First-principles data

We ran PBE on α-quartz GeO₂ (P3₂21) ((10-10) biaxial strain, ε = -1%) (remark: doubtful) and found that its hole mass (harmonic mean over directions) is 4.553 m_e.
We ran LDA on monoclinic In₃Ga₂AlN₆ (Cm) (uniaxial [001] strain of +1%) and found that its hole mass (harmonic mean over directions) is 0.262 m_e.
We ran LAK on trigonal Ca₆P₃Br₂Cl (P31m) (remark: doubtful) and found that its hole mass (harmonic mean over directions) is 1.345 m_e.
When cubic HfSiO₄ (F-43m) is calculated with SCAN (remark: doubtful), the hole mass (harmonic mean over directions) is 1.971 m_e.
We ran LDA on hexagonal Sc₂GaAlO₆ (P-6m2) ((0001) biaxial strain, ε = -2%) and found that its hole mass (harmonic mean over directions) is 1.193 m_e, its energy relative to the unstrained cell is 10.20 meV/atom and its mean in-plane stress, positive in tension is -7.889 GPa.
We ran r²SCAN on monoclinic ZrO₂ (C2/m) (remark: doubtful) and found that its hole mass (harmonic mean over directions) is 3.667 m_e.
We ran PBE on cubic ordered Sc₀.₇₅In₀.₂₅N (Pm-3m) and found that its hole mass (harmonic mean over directions) is 0.561 m_e.
We ran PBEsol on perovskite HgTiO₃ (R-3c) (uniaxial [1-100] strain of +2%) (remark: doubtful) and found that its hole mass (harmonic mean over directions) is 3.889 m_e.
We ran PBEsol+U on orthorhombic MgWO₄ (Cmcm) and found that its hole mass (harmonic mean over directions) is 1.458 m_e.
We ran GFN1-xTB (tight binding) on orthorhombic ordered Mo₀.₂₅W₀.₇₅S₂ (Imm2) ((001) biaxial strain, ε = -0.8%) and found that its hole mass (harmonic mean over directions) is 0.722 m_e, its energy relative to the unstrained cell is 1.010 meV/atom and its mean in-plane stress, positive in tension is -1.213 GPa.
We ran PBEsol on ZrGeO4 (I-4m2) (remark: doubtful) and found that its hole mass (harmonic mean over directions) is 5.491 m_e.
We ran rev-vdW-DF2 on monoclinic AlB₅N₄P₂ (Cm) (remark: doubtful) and found that its hole mass (harmonic mean over directions) is 0.449 m_e.